Hg3ZnS4 (R3m) | HISS | volume: 24 Å³/atom